Computed values

formula	space group	case	theory	remark	result
Sr₃In₄O₉	#155	-	DFT-r2SCAN	doubtful	harmonic average of the effective mass of holes over crystal directions 1.962 m₀
ZrZnSnAl	#47	-	DFT (LDA)	-	mean density of states in a window of roughly ±0.2 eV centred on EF 0.447 states/eV per atom; ⟨vF⟩ 6.071 10⁵ m/s; modulus of rigidity (Hill average) 50.45 GPa; aggregate Young's modulus Y (VRH) 130.9 GPa; Poisson's ratio (Voigt–Reuss–Hill average) 0.297; longitudinal wave speed cL in a polycrystal 4.971 km/s
HfSn₂TiS₈	#12	-	PET-MAD-S 1.6 (machine-learned potential)	-	volume per atom 22.7 Å3/atom
ordered Sn₀.₂₅Ge₀.₇₅	#160	at 1.5 GPa	PET-OMat-S (machine-learned potential)	-	volume per atom 26.3 Å3/atom
Cu₃Co	#71	-	DFT-PBEsol	-	volume per atom 11.2 Å3/atom
Ru2FeNiAl4	P4mm	-	DFT-HSE06	-	ΔEf -0.67 eV per atom
GaPd₆Te	#123	-	DFT-HSE06	-	mean density of states in a window of roughly ±0.2 eV centred on EF 0.325 states/eV per atom; modulus of rigidity (Hill average) 47.02 GPa; aggregate Young's modulus Y (VRH) 128.4 GPa; C11 211.0 GPa; C12 130.5 GPa; C13 135.8 GPa
InGaAsSb	#123	at 1 GPa	DFT-HSE06	-	calculated VBM–CBM gap 0.00 eV